Simulation summary

When 15R-zinc sulfide (strained +6.75% in shear between [11-20] and [1-100]) is calculated with mBJ, the average electron effective mass is 0.27 m_e. As measured, unstrained ZnS (phase not stated) has an electron mass of 0.28 m_e (300 K).